Simulation summary

compound & space group & functional & absorption cross section per unit volume of a small sphere in water from 400 to 700 nm [μm²/μm³] & absorption cross section per unit volume of a small sphere in water from 700 to 1350 nm [μm²/μm³] \\
\hline
Zr3Al2 & P4/mbm & r2SCAN & 16 & 7.8 \\
RuNiCaAs$_{2}$ & I$\bar{4}$m2 & r2SCAN & 22 & 7.3 \\
SnIrCoMn & F$\bar{4}$3m & r2SCAN & 10 & 9.3 \\
Pd$_{3}$Te$_{8}$ & R$\bar{3}$ & r2SCAN+rVV10 & 15 & 4.9 \\
Al$_{4}$PdTi$_{3}$ & P4/mmm & r2SCAN & 17 & 5.7 \\
Cu$_{2}$YSe$_{3}$ & C2/m & r2SCAN & 7.6 & 12 \\
AuGeTe & Pca2$_{1}$ & r2SCAN & 12 & 4.4 \\
AlNi$_{5}$Fe$_{2}$ & I4/mmm & r2SCAN & 15 & 4.3 \\
MnLi$_{4}$Br$_{6}$F & F$\bar{4}$3m & r2SCAN+U+rVV10 & 3.7 & 9.2 \\
CrRuO4 & Cmmm & r2SCAN+U & 14 & 10 \\
AuPd$_{4}$Ni & Pmmm & r2SCAN & 17 & 3.8 \\
BaCu & Pnma & r2SCAN & 35 & 7.3 \\